{"compound": "GaNiO3", "space_group": "R-3, no. 148", "method": "DFT-PBEsol", "remark": "not the ground state", "average DOS within approximately ±0.2 eV of the Fermi level [states/eV per atom]": 0.720, "maximum atom-resolved spin moment [μB]": 0.704}